[GGA-PBEsol] AlNi₄As₃ in P6̄m2, hexagonal: DOS near EF (about ±0.2 eV) = 0.556 states/eV per atom